Relaxed structures from a DFT study of interstitial H near the interface of pseudomorphic Ge on Si(001)

They can include metastable forms and reference structures, such as a clean host or a free molecule. Learned potentials proposed many of the starting structures, and made any amorphous part.

A periodic cell (Ge120HSi120, charge -1), relaxed in r2SCAN:
241
Lattice="12.174 0 0 0 12.174 0 0 0 33.8162" pbc="T T T"
Ge 7.909 0.609 0.721
Ge 11.562 1.826 0.717
Ge 3.038 3.038 0.715
Ge 6.692 4.258 0.717
Ge 10.341 5.478 0.714
Ge 1.824 6.693 0.71
Ge 5.474 7.913 0.716
Ge 9.128 9.136 0.715
Ge 0.604 10.349 0.717
Ge 4.257 11.565 0.719
Ge 12.167 0 2.183
Ge 3.648 1.216 2.184
Ge 7.3 2.434 2.186
Ge 10.945 3.651 2.178
Ge 2.423 4.865 2.173
Ge 6.081 6.085 2.177
Ge 9.739 7.309 2.173
Ge 1.22 8.519 2.173
Ge 4.868 9.739 2.182
Ge 8.518 10.957 2.185
Ge 1.82 0.607 3.639
Ge 5.473 1.825 3.643
Ge 9.127 3.039 3.644
Ge 0.595 4.264 3.632
Ge 4.25 5.469 3.625
Ge 7.91 6.702 3.624
Ge 11.571 7.909 3.626
Ge 3.04 9.131 3.636
Ge 6.691 10.348 3.642
Ge 10.342 11.568 3.643
Ge 6.09 0.002 5.104
Ge 9.724 1.212 5.113
Ge 1.198 2.438 5.089
Ge 4.865 3.657 5.095
Ge 8.524 4.883 5.082
Ge 12.17 6.089 5.099
Ge 3.645 7.293 5.084
Ge 7.305 8.517 5.095
Ge 10.966 9.731 5.082
Ge 2.434 10.956 5.1
Ge 3.023 3.053 6.539
Ge 6.704 4.271 6.535
Ge 5.468 7.899 6.54
Ge 9.143 9.127 6.535
Ge 7.902 0.604 6.584
Ge 11.559 1.82 6.565
Ge 10.344 5.476 6.557
Ge 1.824 6.7 6.559
Ge 0.604 10.348 6.555
Ge 4.258 11.569 6.559
Ge 3.6 1.225 7.999
Ge 7.285 2.459 8.013
Ge 10.949 3.651 8.022
Ge 2.429 4.872 8.018
Ge 6.083 6.083 8.012
Ge 9.731 7.305 8.014
Ge 1.206 8.524 8.021
Ge 4.829 9.708 7.996
Ge 8.518 10.922 8.015
Ge 12.164 12.163 8.028
Ge 5.408 1.897 9.422
Ge 6.677 10.25 9.421
Ge 1.814 0.593 9.492
Ge 9.124 3.031 9.479
Ge 0.606 4.255 9.479
Ge 4.255 5.49 9.479
Ge 7.909 6.686 9.479
Ge 11.554 7.91 9.478
Ge 3.017 9.152 9.489
Ge 10.335 11.556 9.481
H 7.793 0.566 9.719
Ge 6.459 0.124 10.641
Ge 9.752 1.215 10.944
Ge 1.237 2.438 10.944
Ge 8.532 4.861 10.935
Ge 0.001 6.085 10.937
Ge 3.651 7.321 10.933
Ge 10.977 9.745 10.942
Ge 4.849 3.668 10.951
Ge 7.291 8.497 10.952
Ge 2.513 10.991 10.977
Ge 4.478 11.638 12.275
Ge 11.584 1.83 12.394
Ge 3.05 3.031 12.421
Ge 6.701 4.253 12.392
Ge 10.35 5.479 12.4
Ge 1.828 6.697 12.395
Ge 5.463 7.923 12.419
Ge 9.13 9.146 12.39
Ge 0.647 10.362 12.386
Ge 7.96 0.626 12.466
Ge 3.67 1.158 13.823
Ge 9.735 7.313 13.848
Ge 4.847 9.798 13.822
Ge 0.016 0.003 13.855
Ge 7.296 2.445 13.889
Ge 10.965 3.649 13.856
Ge 2.432 4.869 13.858
Ge 6.081 6.081 13.851
Ge 1.223 8.53 13.853
Ge 8.522 10.947 13.889
Ge 1.843 0.613 15.307
Ge 5.452 1.824 15.312
Ge 9.136 3.055 15.318
Ge 0.608 4.265 15.318
Ge 4.259 5.475 15.315
Ge 7.909 6.697 15.306
Ge 11.566 7.918 15.305
Ge 3.057 9.134 15.302
Ge 6.674 10.334 15.31
Ge 10.364 11.561 15.314
Ge 6.088 0 16.769
Ge 9.742 1.217 16.771
Ge 1.218 2.432 16.774
Ge 4.862 3.649 16.779
Ge 8.526 4.878 16.778
Ge 0 6.094 16.775
Ge 3.651 7.308 16.773
Ge 7.299 8.52 16.775
Ge 10.965 9.739 16.781
Ge 2.438 10.956 16.77
Si 7.914 0.609 18.173
Si 11.565 1.829 18.177
Si 3.038 3.045 18.183
Si 6.695 4.261 18.175
Si 10.35 5.486 18.182
Si 1.827 6.698 18.179
Si 5.476 7.909 18.18
Si 9.13 9.131 18.174
Si 0.618 10.348 18.18
Si 4.263 11.565 18.176
Si 0.001 0.001 19.532
Si 3.651 1.216 19.533
Si 7.305 2.435 19.529
Si 10.955 3.654 19.533
Si 2.43 4.87 19.535
Si 6.085 6.085 19.534
Si 9.739 7.31 19.536
Si 1.221 8.523 19.536
Si 4.87 9.739 19.533
Si 8.521 10.957 19.53
Si 1.825 0.609 20.894
Si 5.478 1.826 20.891
Si 9.128 3.045 20.893
Si 0.605 4.261 20.896
Si 4.258 5.477 20.894
Si 7.912 6.697 20.894
Si 11.566 7.916 20.895
Si 3.046 9.131 20.896
Si 6.696 10.348 20.892
Si 10.348 11.566 20.891
Si 6.086 0 22.252
Si 9.738 1.218 22.252
Si 1.216 2.434 22.255
Si 4.868 3.651 22.253
Si 8.52 4.87 22.254
Si 12.172 6.088 22.255
Si 3.652 7.304 22.255
Si 7.303 8.523 22.254
Si 10.956 9.741 22.255
Si 2.434 10.957 22.255
Si 7.912 0.609 23.612
Si 11.563 1.826 23.614
Si 3.042 3.043 23.614
Si 6.693 4.261 23.613
Si 10.345 5.479 23.614
Si 1.825 6.696 23.614
Si 5.478 7.913 23.614
Si 9.129 9.131 23.614
Si 0.607 10.349 23.615
Si 4.26 11.566 23.613
Si 12.172 0 24.974
Si 3.651 1.218 24.974
Si 7.303 2.435 24.973
Si 10.955 3.652 24.973
Si 2.433 4.87 24.974
Si 6.085 6.087 24.974
Si 9.737 7.305 24.974
Si 1.215 8.522 24.974
Si 4.868 9.74 24.973
Si 8.52 10.957 24.973
Si 1.824 0.609 26.333
Si 5.477 1.826 26.333
Si 9.128 3.043 26.333
Si 0.607 4.261 26.333
Si 4.259 5.479 26.334
Si 7.911 6.696 26.334
Si 11.563 7.913 26.334
Si 3.041 9.131 26.333
Si 6.694 10.348 26.333
Si 10.345 11.565 26.333
Si 6.085 0 27.693
Si 9.736 1.217 27.693
Si 1.215 2.435 27.693
Si 4.868 3.652 27.693
Si 8.52 4.869 27.693
Si 12.172 6.087 27.694
Si 3.649 7.305 27.694
Si 7.301 8.522 27.694
Si 10.953 9.739 27.693
Si 2.432 10.956 27.693
Si 7.91 0.609 29.053
Si 11.563 1.826 29.052
Si 3.041 3.043 29.053
Si 6.694 4.261 29.053
Si 10.345 5.478 29.053
Si 1.823 6.696 29.053
Si 5.475 7.914 29.053
Si 9.127 9.13 29.053
Si 0.605 10.347 29.053
Si 4.258 11.565 29.053
Si 12.171 0 30.412
Si 3.649 1.217 30.413
Si 7.301 2.434 30.413
Si 10.954 3.651 30.413
Si 2.432 4.869 30.413
Si 6.084 6.087 30.413
Si 9.735 7.304 30.413
Si 1.214 8.522 30.413
Si 4.866 9.74 30.414
Si 8.518 10.957 30.414
Si 1.823 0.607 31.773
Si 5.475 1.825 31.774
Si 9.127 3.043 31.774
Si 0.606 4.26 31.773
Si 4.259 5.477 31.773
Si 7.909 6.696 31.774
Si 11.561 7.913 31.774
Si 3.04 9.131 31.774
Si 6.692 10.349 31.775
Si 10.345 11.567 31.773
Si 6.083 0 33.132
Si 9.734 1.217 33.131
Si 1.213 2.432 33.128
Si 4.865 3.65 33.13
Si 8.516 4.869 33.128
Si 12.169 6.086 33.128
Si 3.651 7.304 33.127
Si 7.301 8.523 33.13
Si 10.954 9.741 33.128
Si 2.431 10.957 33.131

A periodic cell (Ge120HSi120, charge -1), relaxed in r2SCAN:
241
Lattice="12.174 0 0 0 12.174 0 0 0 33.8162" pbc="T T T"
Ge 7.912 0.611 0.717
Ge 11.564 1.829 0.715
Ge 3.041 3.043 0.714
Ge 6.695 4.263 0.718
Ge 10.345 5.481 0.713
Ge 1.819 6.698 0.711
Ge 5.476 7.912 0.712
Ge 9.129 9.139 0.711
Ge 0.611 10.35 0.71
Ge 4.26 11.567 0.715
Ge 0.008 0.002 2.174
Ge 3.654 1.219 2.18
Ge 7.304 2.436 2.182
Ge 10.956 3.657 2.178
Ge 2.428 4.872 2.171
Ge 6.085 6.089 2.181
Ge 9.74 7.314 2.171
Ge 1.218 8.526 2.176
Ge 4.866 9.736 2.174
Ge 8.52 10.959 2.182
Ge 1.828 0.61 3.637
Ge 5.478 1.828 3.639
Ge 9.132 3.045 3.636
Ge 0.609 4.259 3.635
Ge 4.253 5.476 3.629
Ge 7.917 6.706 3.63
Ge 11.564 7.922 3.632
Ge 3.042 9.136 3.636
Ge 6.689 10.348 3.633
Ge 10.356 11.567 3.627
Ge 9.754 1.215 5.089
Ge 1.233 2.439 5.098
Ge 4.842 3.652 5.092
Ge 8.525 4.882 5.085
Ge 12.172 6.094 5.085
Ge 3.649 7.302 5.088
Ge 7.299 8.525 5.098
Ge 10.955 9.745 5.098
Ge 2.447 10.962 5.101
Ge 6.063 12.162 5.094
Ge 7.912 0.601 6.517
Ge 6.687 4.271 6.518
Ge 10.355 5.478 6.549
Ge 1.822 6.696 6.548
Ge 11.579 1.831 6.551
Ge 3.061 2.983 6.584
Ge 5.47 7.908 6.554
Ge 9.124 9.141 6.557
Ge 0.613 10.357 6.552
Ge 4.235 11.627 6.584
Ge 7.352 2.454 7.941
Ge 0.036 0.015 8.019
Ge 10.975 3.658 8.011
Ge 2.44 4.859 7.984
Ge 6.091 6.08 8.013
Ge 9.74 7.307 8.005
Ge 1.218 8.525 8.011
Ge 4.852 9.751 7.986
Ge 8.52 10.973 8.016
Ge 3.869 1.292 8.133
Ge 1.902 0.645 9.428
Ge 9.145 3.045 9.461
Ge 0.628 4.266 9.462
Ge 4.238 5.497 9.454
Ge 7.922 6.689 9.471
Ge 11.564 7.913 9.469
Ge 3.04 9.149 9.473
Ge 6.68 10.324 9.453
Ge 10.366 11.573 9.464
Ge 5.85 1.953 9.767
H 7.182 2.397 10.69
Ge 9.725 1.21 10.925
Ge 1.203 2.42 10.914
Ge 8.514 4.859 10.927
Ge 12.169 6.083 10.926
Ge 3.644 7.318 10.927
Ge 7.298 8.513 10.926
Ge 10.943 9.737 10.928
Ge 2.406 10.98 10.917
Ge 4.796 3.725 10.983
Ge 6.067 12.077 10.983
Ge 7.907 0.576 12.39
Ge 11.553 1.817 12.378
Ge 2.989 3.052 12.406
Ge 6.674 4.287 12.392
Ge 10.338 5.479 12.384
Ge 1.818 6.7 12.387
Ge 5.472 7.91 12.393
Ge 9.12 9.132 12.392
Ge 0.595 10.352 12.384
Ge 4.218 11.537 12.409
Ge 3.648 1.223 13.847
Ge 7.291 2.432 13.82
Ge 10.949 3.648 13.841
Ge 9.734 7.305 13.848
Ge 1.213 8.528 13.847
Ge 12.167 0.002 13.851
Ge 2.413 4.881 13.866
Ge 6.094 6.099 13.871
Ge 4.857 9.727 13.864
Ge 8.532 10.955 13.87
Ge 1.823 0.61 15.304
Ge 5.479 1.83 15.299
Ge 9.113 3.041 15.29
Ge 0.588 4.266 15.314
Ge 4.254 5.485 15.308
Ge 7.913 6.712 15.321
Ge 11.559 7.917 15.305
Ge 3.034 9.122 15.319
Ge 6.694 10.345 15.309
Ge 10.354 11.559 15.321
Ge 6.08 0.002 16.766
Ge 9.732 1.222 16.765
Ge 1.21 2.435 16.768
Ge 4.863 3.653 16.765
Ge 8.516 4.868 16.764
Ge 12.159 6.092 16.775
Ge 3.64 7.298 16.781
Ge 7.3 8.53 16.784
Ge 10.96 9.737 16.781
Ge 2.429 10.959 16.771
Si 7.907 0.611 18.17
Si 11.557 1.829 18.172
Si 3.038 3.044 18.17
Si 6.689 4.262 18.169
Si 10.336 5.48 18.176
Si 1.814 6.694 18.18
Si 5.471 7.913 18.178
Si 9.128 9.136 18.182
Si 0.609 10.348 18.181
Si 4.257 11.567 18.172
Si 12.168 0.003 19.529
Si 3.647 1.219 19.528
Si 7.298 2.437 19.526
Si 10.951 3.654 19.53
Si 2.428 4.867 19.531
Si 6.081 6.086 19.53
Si 9.731 7.306 19.533
Si 1.214 8.522 19.536
Si 4.864 9.741 19.53
Si 8.518 10.963 19.532
Si 1.821 0.611 20.89
Si 5.473 1.828 20.889
Si 9.124 3.045 20.889
Si 0.603 4.261 20.892
Si 4.255 5.478 20.89
Si 7.906 6.697 20.893
Si 11.559 7.914 20.893
Si 3.04 9.132 20.894
Si 6.691 10.35 20.89
Si 10.343 11.569 20.893
Si 6.082 0.003 22.25
Si 9.734 1.221 22.252
Si 1.212 2.436 22.252
Si 4.864 3.653 22.251
Si 8.517 4.87 22.251
Si 12.169 6.088 22.252
Si 3.649 7.305 22.252
Si 7.299 8.524 22.251
Si 10.951 9.741 22.252
Si 2.429 10.959 22.251
Si 7.908 0.611 23.61
Si 11.56 1.828 23.612
Si 3.039 3.045 23.611
Si 6.691 4.262 23.61
Si 10.343 5.479 23.611
Si 1.822 6.697 23.611
Si 5.474 7.915 23.612
Si 9.125 9.132 23.611
Si 0.604 10.35 23.611
Si 4.256 11.568 23.61
Si 12.169 0.002 24.971
Si 3.648 1.219 24.971
Si 7.3 2.437 24.971
Si 10.952 3.654 24.972
Si 2.431 4.871 24.971
Si 6.083 6.088 24.971
Si 9.735 7.306 24.971
Si 1.213 8.524 24.971
Si 4.865 9.742 24.971
Si 8.517 10.959 24.971
Si 1.822 0.61 26.331
Si 5.474 1.828 26.331
Si 9.126 3.045 26.331
Si 0.605 4.263 26.331
Si 4.257 5.48 26.331
Si 7.91 6.697 26.331
Si 11.561 7.915 26.33
Si 3.039 9.133 26.331
Si 6.691 10.35 26.33
Si 10.343 11.567 26.331
Si 6.083 0.002 27.691
Si 9.735 1.219 27.691
Si 1.214 2.437 27.691
Si 4.866 3.654 27.691
Si 8.518 4.872 27.691
Si 12.171 6.089 27.691
Si 3.649 7.307 27.691
Si 7.301 8.524 27.69
Si 10.953 9.741 27.69
Si 2.431 10.959 27.691
Si 11.562 1.828 29.05
Si 5.475 7.915 29.05
Si 9.127 9.133 29.05
Si 7.91 0.611 29.051
Si 3.04 3.045 29.05
Si 6.692 4.263 29.052
Si 10.345 5.48 29.051
Si 1.823 6.698 29.051
Si 0.605 10.35 29.05
Si 4.257 11.568 29.051
Si 12.172 0.003 30.409
Si 3.65 1.22 30.411
Si 7.302 2.437 30.412
Si 10.953 3.654 30.411
Si 2.432 4.871 30.41
Si 6.083 6.089 30.411
Si 9.736 7.307 30.41
Si 1.215 8.524 30.41
Si 4.868 9.741 30.41
Si 8.519 10.959 30.411
Si 1.824 0.611 31.77
Si 5.476 1.828 31.773
Si 9.128 3.046 31.773
Si 0.606 4.262 31.77
Si 4.258 5.479 31.772
Si 7.91 6.698 31.771
Si 11.562 7.916 31.77
Si 3.042 9.132 31.77
Si 6.693 10.351 31.771
Si 10.346 11.569 31.77
Si 6.086 0.002 33.128
Si 9.738 1.22 33.129
Si 1.215 2.437 33.126
Si 4.868 3.654 33.129
Si 8.518 4.873 33.128
Si 12.169 6.089 33.124
Si 3.648 7.305 33.126
Si 7.302 8.525 33.127
Si 10.956 9.744 33.125
Si 2.436 10.959 33.124

A periodic cell (Ge120HSi120, charge +1), relaxed in r2SCAN:
241
Lattice="12.174 0 0 0 12.174 0 0 0 33.8162" pbc="T T T"
Ge 7.923 0.604 0.709
Ge 11.573 1.823 0.708
Ge 3.052 3.039 0.709
Ge 6.704 4.257 0.709
Ge 10.357 5.476 0.709
Ge 1.833 6.687 0.704
Ge 5.488 7.908 0.706
Ge 9.14 9.125 0.708
Ge 0.622 10.341 0.705
Ge 4.269 11.559 0.709
Ge 3.659 1.211 2.169
Ge 7.316 2.431 2.169
Ge 10.965 3.65 2.17
Ge 2.441 4.864 2.169
Ge 6.097 6.083 2.17
Ge 9.749 7.301 2.172
Ge 1.222 8.509 2.163
Ge 4.878 9.732 2.168
Ge 8.533 10.95 2.168
Ge 0.016 12.168 2.162
Ge 1.834 0.605 3.626
Ge 5.489 1.817 3.619
Ge 9.14 3.041 3.625
Ge 0.617 4.257 3.627
Ge 4.268 5.476 3.621
Ge 7.922 6.692 3.626
Ge 11.575 7.907 3.628
Ge 3.05 9.11 3.614
Ge 6.707 10.337 3.621
Ge 10.369 11.55 3.614
Ge 9.773 1.207 5.062
Ge 1.223 2.431 5.087
Ge 4.879 3.646 5.071
Ge 8.535 4.868 5.086
Ge 0.008 6.081 5.088
Ge 3.659 7.295 5.087
Ge 7.314 8.516 5.087
Ge 10.967 9.733 5.087
Ge 2.427 10.931 5.063
Ge 6.098 12.165 5.076
Ge 7.955 0.573 6.507
Ge 11.574 1.824 6.55
Ge 3.056 3.052 6.532
Ge 6.696 4.262 6.531
Ge 10.357 5.476 6.548
Ge 1.833 6.693 6.546
Ge 5.487 7.901 6.542
Ge 9.142 9.12 6.544
Ge 0.616 10.343 6.548
Ge 4.263 11.517 6.505
Ge 3.601 1.167 7.939
Ge 7.389 2.429 7.94
Ge 10.961 3.651 8.01
Ge 2.425 4.86 8.008
Ge 6.114 6.083 8.008
Ge 9.754 7.301 8.009
Ge 1.222 8.518 8.009
Ge 4.877 9.724 8.007
Ge 8.542 10.945 8.007
Ge 0.007 12.173 8.008
Ge 5.595 1.499 9.226
Ge 4.242 5.553 9.439
Ge 1.826 0.611 9.48
Ge 9.146 3.034 9.482
Ge 0.604 4.272 9.476
Ge 7.932 6.691 9.471
Ge 11.572 7.916 9.473
Ge 3.04 9.153 9.466
Ge 6.719 10.306 9.46
Ge 10.36 11.559 9.471
H 5.174 2.738 10.204
Ge 9.758 1.209 10.933
Ge 1.216 2.446 10.927
Ge 8.536 4.87 10.929
Ge 0.002 6.096 10.938
Ge 3.643 7.349 10.949
Ge 7.322 8.502 10.943
Ge 10.964 9.738 10.936
Ge 2.43 10.964 10.938
Ge 6.119 12.102 10.97
Ge 4.767 3.981 11.182
Ge 7.937 0.62 12.401
Ge 11.575 1.829 12.399
Ge 10.354 5.482 12.401
Ge 1.82 6.71 12.402
Ge 5.485 7.931 12.402
Ge 9.14 9.136 12.399
Ge 0.608 10.354 12.4
Ge 4.248 11.572 12.4
Ge 2.973 3.053 12.469
Ge 6.761 4.312 12.469
Ge 0.005 0.005 13.86
Ge 3.665 1.219 13.878
Ge 7.306 2.428 13.876
Ge 10.962 3.657 13.859
Ge 2.407 4.908 13.902
Ge 6.099 6.137 13.902
Ge 9.746 7.311 13.861
Ge 1.22 8.535 13.865
Ge 4.874 9.753 13.866
Ge 8.529 10.962 13.863
Ge 1.827 0.613 15.321
Ge 5.482 1.835 15.335
Ge 9.139 3.05 15.32
Ge 0.588 4.274 15.345
Ge 4.263 5.49 15.331
Ge 7.934 6.723 15.343
Ge 11.569 7.922 15.32
Ge 3.048 9.139 15.32
Ge 6.702 10.36 15.32
Ge 10.354 11.574 15.319
Ge 6.094 0.005 16.789
Ge 9.745 1.224 16.784
Ge 1.222 2.44 16.785
Ge 4.873 3.664 16.79
Ge 8.527 4.876 16.785
Ge 12.167 6.104 16.797
Ge 3.655 7.318 16.789
Ge 7.312 8.544 16.796
Ge 10.961 9.748 16.782
Ge 2.44 10.963 16.785
Si 7.92 0.617 18.188
Si 11.57 1.831 18.187
Si 3.046 3.05 18.188
Si 6.702 4.269 18.188
Si 10.346 5.487 18.195
Si 1.829 6.704 18.189
Si 5.483 7.923 18.189
Si 9.139 9.145 18.193
Si 0.613 10.354 18.185
Si 4.265 11.572 18.188
Si 0.005 0.006 19.541
Si 3.658 1.224 19.541
Si 7.31 2.442 19.542
Si 10.962 3.658 19.542
Si 2.439 4.877 19.541
Si 6.092 6.095 19.541
Si 9.74 7.314 19.546
Si 1.221 8.53 19.542
Si 4.874 9.747 19.544
Si 8.529 10.968 19.546
Si 1.832 0.614 20.9
Si 5.484 1.832 20.901
Si 9.136 3.049 20.901
Si 0.614 4.266 20.901
Si 4.266 5.484 20.9
Si 7.916 6.703 20.904
Si 11.57 7.919 20.902
Si 3.048 9.137 20.902
Si 6.701 10.355 20.902
Si 10.355 11.573 20.904
Si 6.093 0.006 22.26
Si 9.745 1.224 22.262
Si 1.223 2.44 22.26
Si 4.875 3.658 22.259
Si 8.527 4.875 22.26
Si 0.005 6.092 22.26
Si 3.657 7.309 22.259
Si 7.308 8.528 22.262
Si 10.962 9.744 22.261
Si 2.44 10.962 22.26
Si 7.919 0.613 23.619
Si 11.572 1.831 23.619
Si 3.05 3.047 23.618
Si 6.702 4.264 23.618
Si 10.354 5.482 23.618
Si 1.832 6.699 23.618
Si 5.483 7.917 23.619
Si 9.136 9.134 23.619
Si 0.615 10.352 23.619
Si 4.267 11.569 23.618
Si 0.006 0.003 24.977
Si 3.659 1.221 24.977
Si 7.311 2.438 24.977
Si 10.963 3.656 24.977
Si 2.441 4.873 24.976
Si 6.093 6.09 24.976
Si 9.745 7.308 24.977
Si 1.224 8.525 24.977
Si 4.875 9.743 24.977
Si 8.528 10.96 24.977
Si 1.833 0.611 26.335
Si 5.485 1.828 26.335
Si 9.137 3.045 26.335
Si 0.616 4.263 26.335
Si 4.268 5.48 26.335
Si 7.92 6.697 26.335
Si 11.572 7.915 26.335
Si 3.05 9.132 26.335
Si 6.702 10.35 26.335
Si 10.354 11.567 26.335
Si 6.094 0.001 27.694
Si 9.746 1.218 27.693
Si 1.224 2.436 27.694
Si 4.876 3.653 27.694
Si 8.529 4.871 27.694
Si 0.007 6.088 27.693
Si 3.659 7.305 27.693
Si 7.312 8.523 27.693
Si 10.963 9.74 27.694
Si 2.442 10.958 27.694
Si 7.92 0.608 29.052
Si 11.572 1.825 29.051
Si 3.051 3.043 29.052
Si 6.703 4.26 29.052
Si 10.355 5.478 29.051
Si 1.834 6.695 29.051
Si 5.486 7.912 29.051
Si 9.138 9.13 29.052
Si 0.616 10.348 29.052
Si 4.268 11.565 29.052
Si 0.008 -0.001 30.41
Si 3.66 1.217 30.411
Si 7.312 2.434 30.411
Si 10.963 3.651 30.41
Si 2.442 4.868 30.41
Si 6.095 6.086 30.41
Si 9.747 7.303 30.41
Si 1.225 8.521 30.41
Si 4.879 9.738 30.41
Si 8.53 10.956 30.411
Si 1.834 0.606 31.77
Si 5.486 1.823 31.77
Si 9.138 3.042 31.77
Si 0.616 4.257 31.768
Si 4.269 5.475 31.769
Si 7.921 6.693 31.769
Si 11.573 7.911 31.768
Si 3.053 9.127 31.768
Si 6.704 10.346 31.77
Si 10.356 11.563 31.77
Si 9.748 1.215 33.123
Si 1.225 2.432 33.123
Si 4.878 3.649 33.124
Si 8.53 4.867 33.124
Si 0.006 6.082 33.12
Si 3.66 7.3 33.122
Si 7.314 8.518 33.123
Si 10.966 9.736 33.123
Si 2.446 10.952 33.12
Si 6.095 12.171 33.125
